Simulation summary

- amorphous InGaZnO4, O atom (bonded to 1 In, 1 Ga and 1 Zn; 3.77 Å from the defect) at an O vacancy (charge 0; the missing O was bonded to 1 In, 2 Ga and 1 Zn; nearest metals In at 1.6 Å, Zn at 2.0 Å, Ga at 2.3 Å, Ga at 2.5 Å and Ga at 2.8 Å): HSE06 on r2SCAN geometries (remark: such values missed their lab check; a learned potential made the glass; the sign means little, as η is near 1) ¹⁷O quadrupole coupling C_Q (eQV_zz/h) -4.55 MHz